First-principles data

HSE06 run on Ga₄CuIr₃La₂ (P-4m2, #115), (110) in-plane biaxial strain of +1% finished: calculated bandgap = 0.00 eV
r2SCAN run on C₁₄H₁₄N₄S₆ (P-1, #2) finished: calculated lowest direct band-gap energy E_dir = 0.435 eV
r2SCAN run on AlCuTe₂ (I-42d, #122) finished: CBM effective mass = 0.14 m_e
r2SCAN+D3(BJ) run on Pt₂TiSSe₅ (P3m1, #156), (0001) plane strained biaxially by +3%, remaining dimensions unchanged finished: strain energy E_s = 22.05 meV per atom, average in-plane stress (tensile positive) = 5.369 GPa
HSE06 run on SnPb₅Se₆ (P-3m1, #164), uniaxial strain ε = +3% along [0001] finished: lattice parameter a = 4.302 Å, unit-cell edge length c = 21.94 Å, theoretical density = 7.691 g/cm3, average nearest-neighbour interatomic distance = 3.078 Å, shortest Sn nearest-neighbour distance = 3.035 Å, maximum first-shell bond length around tin = 3.035 Å
HSE06 run on Ru2AgNiAl4 (P4mm) finished: compression modulus = 157 GPa
AM05 run on AlAuPd₂ (P4/mmm, #123) finished: θ_D from elastic constants = 281.2 K
SevenNet-l3i5 (machine-learned potential) run on TiCdTeO₆ (P-31m, #162) finished: shear modulus (VRH average) = 15.88 GPa, aggregate Young's modulus Y (VRH) = 43.75 GPa, highest phonon frequency at q = 0 for the cell used in the calculation = 630.5 cm-1, energy difference ΔE with respect to the P312 ordered configuration = 136.5 meV per atom, Poisson's ratio ν_H in the Hill approximation = 0.377